{"formula": "Si substituting for Mo at the Σ3 (111)[1-10] symmetric tilt grain boundary in bcc Mo", "case": "one Si atom per 0.17 nm² of boundary, pulled along its normal at 0 K with the lateral lattice held, 30-site bicrystal 4.5 Å across at its narrowest with boundaries 14 Å apart", "xc": "DFT-PBEsol", "remark": "not checked against measurements", "ideal tensile strength change Δσ_max/σ_max(clean GB) [%]": -21.4}